Calculated properties

With r²SCAN, we obtain for Bi3CuO6 [Cmc21] a density of 8.99 g/cm³.